compound  symmetry  system  functional  remark  result
non-crystalline In-Zn oxide of metal composition In:Zn = 1:1  -  O atom (neighbours Zn at 1.95 Å (which has 4 O), Zn at 1.96 Å (4 O), In at 2.10 Å (3 O), In at 2.51 Å (5 O); 2.86 Å from the defect) at an O vacancy (charge 0; the missing O was bonded to 1 In and 2 Zn; nearest metals In at 1.2 Å, Zn at 1.8 Å, Zn at 1.8 Å, In at 3.4 Å and Zn at 3.5 Å)  HSE06 ΔSCF on r²SCAN geometries  not checked against measurements; a learned potential made the glass  O 1s core-level binding energy shift relative to the O average in the defect-free film 0.01 eV
non-crystalline In-Zn oxide of metal composition In:Zn = 2:1  -  O atom (bonded to 2 In and 1 Zn; 3.10 Å from the defect) at interstitial H (charge -1; as a hydroxyl; nearest metals Zn at 2.4 Å, In at 2.8 Å, In at 2.9 Å, In at 3.0 Å and In at 3.1 Å)  r2SCAN meta-GGA  such values missed their lab check; a learned potential made the glass; metals trap two of the electrons, and in HSE06 such forms are almost never as stable as charge +1  ¹⁷O QCC (C_Q) 3.31 MHz; η$_Q$ 0.72
indium-doped ZrO$_2$, antipolar orthorhombic phase (Pbca), 6.25% of cation sites doped, 1.56% of oxygen sites vacant as compensation  -  clamped to the polar phase's (001) plane at +2% biaxial strain, in its own lowest orientation, one quasi-random Zr30In2O63 cell  r²SCAN+rVV10  -  mean q$_B$(In) 2.00 e; mean q$_B$(Zr) 2.69 e; mean q$_B$(O) -1.34 e
Ta$_4$N$_3$  I4/mmm, no. 139  Ni$_\text{i}$ migration, vacancy-ordered rock-salt structure  r2SCAN meta-GGA  -  nickel Bader net charge in the minimum-energy state -1.40 e; m_Ni, lowest-energy state 0 μB; ΔV$_{rel}$ (ground state) 10.6 Å^3; d$_{min}$(Ni-Ta) in the lowest-energy configuration 2.25 angstrom
Mo$_3$Si  Pm$\bar{3}$n, no. 223  free-standing (110) slab, 1.12 nm thick,, 13 atomic layers, both faces Si-terminated  RPBE on rescaled r²SCAN geometries  this method missed its lab check on elements' work functions  work function 4.46 eV
clean InAs(001)-β2(2×4)  -  reaction SiH4(g) → SiH3* + H* (dissociative adsorption) at the two atoms of one dimer (bare As and bare As), the dimer is a top one, 2.96 nm² cell  transition-state theory on r²SCAN+rVV10  this method missed its lab check on barriers  log10 r (r in s⁻¹ per free site), from the gas phase at 1 Torr and 400 °C -7.5; log10 r (r in s⁻¹ per free site), from the gas phase at 1 Torr and 550 °C -5.4; log10 r (r in s⁻¹ per free site), from the gas phase at 1 Torr and 700 °C -3.9; log10 of the rate constant in s⁻¹ from the adsorbed state at 400 °C -0.7; log10 of the rate constant in s⁻¹ from the adsorbed state at 550 °C 1.6; log10 of the rate constant in s⁻¹ from the adsorbed state at 700 °C 3.2
monoclinic HfO$_2$  P2$_1$/c, no. 14  Al-on-Hf substitution paired with a Zr-on-Hf substitution, charge 0, spin 1/2, about C1 symmetry, nucleus: Hf with 7 O at 2.02 to 2.29 Å, 2.29 Å from the atom with the most spin  HSE06 hybrid DFT  a lower, rearranged state exists; the isotropic part lacks core polarization  isotropic hyperfine coupling constant of ¹⁷⁷Hf -15.2 MHz; axial part (A∥ − A$_{iso}$)/2 of the ¹⁷⁷Hf hyperfine tensor -0.80 MHz
•Si≡Si3 defect near the HfO$_2$/Si(001) interface  -  0.6 Å into the Si from interface 1, the upper (001) face of Si against HfO2, total charge 0, reaction: Si-F + H2O → Si-OH + HF  r²SCAN+rVV10  one path at one site in one model; the bonds that change differ from those named; an end point may not be fully relaxed; not checked against measurements  forward energy barrier 0.93 eV